formula, symmetry, theory, remark, largest atomic moment [μB], magnetisation [T], lead of parallel spins over the best other order [meV per magnetic atom]
weberite-type Gd3NbO7, Cmcm, r2SCAN, the magnetic order is undecided, 6.88, 0.55, -2